Task: estimate the r2SCAN result for a neutral nitrogen interstitial (N_i) in Ti5In3 (#193) (periodic cell with 32 atoms).
Answer: largest host-atom relaxation distance 0.127 Å

Q: What does PBEsol give for Ca2La2AlGaS8 (#6)?
A: The electron effective mass is 0.52 m0.

Q: What does AM05 give for a neutral hydrogen interstitial (H_i) in Hf4O (#148) (supercell size: 30 atoms, chemical potential limit: O-rich) (remark: doubtful: it includes the strain energy of another functional's geometry)?
A: The energy of formation is -0.4 eV.

Q: What does PBEsol give for silicon at the aluminum position (Si_Al) in Fe5Al (#123) (on 1 of 4 sublattice sites)?
A: The density of states within about 0.4 eV of the Fermi energy is 1.122 states/eV per atom, the spin polarization near the Fermi level is 24.25 %, the net spin magnetisation per cell is 35.38 μ_B and the largest atomic spin magnetic moment is 2.259 μ_B.

Task: estimate the rMGGAC result for tin at the aluminum position (Sn_Al) (site 4 of 5) in InAl5P3As3 (#156) (dopant: Sn, 6.67%) (remark: doubtful: the run may have ended in a false, metastable or unconverged electronic or spin state).
Answer: density of states within about 0.4 eV of the Fermi energy 0.148 states/eV per atom

Task: estimate the EAM (force field) result for Mg3Al (#69).
Answer: volume per atom 21 Å3/atom

Q: What does PBEsol+DMFT give for zirconium at the magnesium position (Zr_Mg) in wolframite-type MgMoO4 (#13) (on 1 of 4 sublattice sites)?
A: The largest persistent d-electron local moment in the paramagnet is 0.764 μ_B and the max. d-shell μ_inst is 1.628 μ_B.

Q: What does PET-MAD-S 1.6 (machine-learned potential) give for In2Te3 (10-11) (#167) (6.1 Å thick film)?
A: The surface energy per unit area is 0.1 J/m2.

Task: estimate the vdW-DF2 result for the (001) surface of Mg4Sn3 (Immm) (11.3 Å film).
Answer: calculated bandgap 0.0 eV

Task: estimate the HSE06 result for Cu2HgGeS2Se2 (110) (#42) (14.0 Å thick film).
Answer: ionisation energy 5.2 eV

Task: estimate the SCAN+rVV10 result for antimony at the niobium position (Sb_Nb) (3-fold site) in hexagonal perovskite Ba5Nb4O15 (on 1 of 4 sublattice sites).
Answer: substitution energy E_sub 5.8 eV

Q: What does BLYP give for AgBiF4 (100) (#109) (11.5 Å thick film)?
A: The calculated bandgap is 2.1 eV.